Calculated properties

Formula & Case & Functional & Remark & Result \\
\hline
amorphous Ga-Zn mixed oxide with a molar Ga-to-Zn ratio of 2:1 & Ga atom (bonded to 4 O at 1.83 to 1.93 Å), defect-free, quenched sample 6 & r2SCAN & such values missed their lab check; a learned potential made the glass & ⁷¹Ga quadrupole coupling C_Q (eQV_zz/h) 19.5 MHz; asymmetry parameter η of the electric field gradient tensor 0.56 \\
amorphous In-Ga-Zn oxide (In:Ga:Zn = 1:4:1) & Ga atom (bonded to 5 O; 2.89 Å from the defect) at an O vacancy holding one H (charge -1; as H on metal; the missing O was bonded to 2 Ga; nearest metals Ga at 1.9 Å, Ga at 2.3 Å, Zn at 2.6 Å, Ga at 2.9 Å and Zn at 3.0 Å) & r2SCAN & such values missed their lab check; a learned potential made the glass; metals trap two of the electrons, and in HSE06 such forms are almost never as stable as charge +1 & ⁷¹Ga quadrupole coupling C_Q (eQV_zz/h) 10.2 MHz; asymmetry parameter η of the electric field gradient tensor 0.73 \\
amorphous In-Ga mixed oxide with a molar In-to-Ga ratio of 1:5 & Ga atom (bonded to 5 O at 1.86 to 1.98 Å) (the lower in coupling of 2 such), defect-free, quenched sample 7 & HSE06 on r²SCAN geometries & such values missed their lab check; a learned potential made the glass & ⁷¹Ga quadrupole coupling C_Q (eQV_zz/h) -16.8 MHz \\
amorphous Ga₂O₃ (a-Ga₂O₃) & Ga atom (bonded to 5 O at 1.89 to 2.01 Å), defect-free, quenched sample 5 & HSE06 on r²SCAN geometries & such values missed their lab check; a learned potential made the glass & ⁷¹Ga quadrupole coupling C_Q (eQV_zz/h) 6.5 MHz \\
amorphous In-Ga oxide (In:Ga = 1:2) & Ga atom (neighbours O at 1.91, 1.97, 2.04, 2.09 and 2.34 Å; H at 1.65 Å; nearest metal Ga at 3.04 Å; 1.65 Å from the defect) at interstitial H (charge -1; as H on metal; nearest metals Ga at 1.7 Å, Ga at 1.9 Å, In at 3.3 Å, Ga at 3.4 Å and Ga at 3.4 Å) & HSE06 on r²SCAN geometries & such values missed their lab check; a learned potential made the glass; usually not the lowest form at this charge & ⁷¹Ga quadrupole coupling C_Q (eQV_zz/h) -27.6 MHz; asymmetry parameter η of the electric field gradient tensor 0.44 \\
amorphous Ga-Zn mixed oxide with a molar Ga-to-Zn ratio of 5:1 & Ga atom (bonded to 4 O; 3.44 Å from the defect) at an O vacancy (charge +2; the missing O was bonded to 3 Ga; nearest metals Ga at 1.6 Å, Ga at 2.2 Å, Ga at 2.6 Å, Ga at 3.3 Å and Ga at 3.4 Å) & LAK on r²SCAN geometries & such values missed their lab check; a learned potential made the glass; includes a lasting rearrangement of the glass & ⁷¹Ga quadrupole coupling C_Q (eQV_zz/h) 11.2 MHz \\